Computed values

r2SCAN on r2SCAN+rVV10 geometries run on clean AlN(10-10), surface Al atom (bonded to 3 N, and to Cl of the adsorbate; level with the adsorbate-free surface's top heavy atom; Al-N 1.79 to 1.90 Å, Al-adsorbate Cl 2.32 Å; one of 2 alike) beside intact adsorbed TiCl4, at a coverage of 1.08/nm² (remark: partly dissociated, with a bond stretched by over 18%) finished: Bader charge of Al (ground state) = 2.39 e, Bader charge of Al (with the core hole, counting its charge) = 2.62 e
r2SCAN on r2SCAN+rVV10 geometries run on bare α-Al2O3(0001), surface Al atom (bonded to 3 O, and to C of the adsorbate; 0.4 Å above the adsorbate-free surface's top heavy atom; one of 2 alike) beside intact adsorbed AlMe2Cl, coverage 0.73 per nm² finished: Bader charge of Al (ground state) = 2.46 e, Bader charge of Al (with the core hole, counting its charge) = 2.85 e, range of the initial-state Al 2p3/2 shifts over the like atoms (highest less lowest) = 0.07 eV
r2SCAN on r2SCAN+rVV10 geometries run on bare RuAl(110), surface Al atom (bonded to 6 Ru and Al, and to F of the adsorbate; 0.2 Å above the adsorbate-free surface's top heavy atom; one of 2 alike) beside intact adsorbed MoF6, coverage 1.00 per nm² (remark: partly dissociated, with a bond stretched by over 18%; at best metastable, as a reacted form is lower) finished: Bader charge of Al (ground state) = 1.95 e, Bader charge of Al (with the core hole, counting its charge) = 0.79 e
r2SCAN on r2SCAN+rVV10 geometries run on bare NiAl(110), surface Al atom (bonded to 6 Ni and 2 Al, and to Cl of the adsorbate; 0.2 Å above the adsorbate-free surface's top heavy atom; one of 2 alike) beside intact adsorbed AlMeCl2, coverage 1.08 per nm² finished: Bader charge of Al (ground state) = 1.72 e, Bader charge of Al (with the core hole, counting its charge) = 0.27 e